Simulation summary

Sr4Sb2O (I4mm) by GGA-PBEsol => enthalpy of formation -1.62 eV atom⁻¹
Ta2Mo (C2/m) by HSE06 (remark: doubtful: it includes the strain energy of another functional's geometry) => enthalpy of formation -0.16 eV atom⁻¹
Hg2ZnTe3 (P3m1) by PET-OMAD-S (machine-learned potential) => enthalpy of formation -0.21 eV atom⁻¹
Zr5AgIn4 (P4/mmm) by mBEEF (remark: doubtful: it includes the strain energy of another functional's geometry) => enthalpy of formation -0.40 eV atom⁻¹
FeTi2Si2 (P4/mbm) by MACE-MPA-0 (machine-learned potential) => enthalpy of formation -0.70 eV atom⁻¹
La2Pd6Al (R-3m) by r²SCAN => enthalpy of formation -0.91 eV atom⁻¹
Hf3C2N (P-3m1) by PET-OMAD-S (machine-learned potential) => enthalpy of formation -1.39 eV atom⁻¹
Sb4SeTe5 (P2/m) by vdW-DF-C09 => enthalpy of formation -0.16 eV atom⁻¹
Ca5As4P4 (C2/m) by r²SCAN => enthalpy of formation -1.05 eV atom⁻¹
ordered Ta0.75Nb0.25Au2 (Immm) by PET-OMat-S (machine-learned potential) => enthalpy of formation -0.09 eV atom⁻¹
HfTaTeSSe2 (C2/m) by r²SCAN+D3(BJ) => enthalpy of formation -1.14 eV atom⁻¹
Ba2Au2SnAs (P-6m2) by GGA-PBEsol => enthalpy of formation -0.81 eV atom⁻¹
Y2CoAl4Ge2 (I4/mmm) by N12 => enthalpy of formation -0.70 eV atom⁻¹
WCu5PtNi (I4mm) by GGA-PBEsol => enthalpy of formation 0.18 eV atom⁻¹
Mo4Pd5Pt3 (C2) by rMS-RPBEl (remark: doubtful: it includes the strain energy of another functional's geometry) => enthalpy of formation -0.26 eV atom⁻¹
Ba2SrGa (P4/mmm) by PET-OMAD-S (machine-learned potential) => enthalpy of formation -0.20 eV atom⁻¹
Pb6Se5 (C2/m) by GGA-PBEsol => enthalpy of formation -0.40 eV atom⁻¹
wolframite-type gallium tantalate by LDA (remark: doubtful: it includes the strain energy of another functional's geometry) => enthalpy of formation -2.84 eV atom⁻¹
CoNiSnSb (Pmma) by SevenNet-0 (machine-learned potential) => enthalpy of formation -0.20 eV atom⁻¹
Cu4Zn2Ge2S4TeSe3 (P1) by HSE06 => enthalpy of formation -0.50 eV atom⁻¹
Rb2OsO2F4 (C2/m) by LDA (remark: doubtful: it includes the strain energy of another functional's geometry) => enthalpy of formation -2.24 eV atom⁻¹
ordered InP0.8Sb0.2 (I-4m2) by LDA => enthalpy of formation -0.16 eV atom⁻¹
KScSe2 (R3m) by GGA-PBEsol => enthalpy of formation -1.62 eV atom⁻¹
thallium hexafluoroantimonate (C2/m) by GGA-PBEsol => enthalpy of formation -2.24 eV atom⁻¹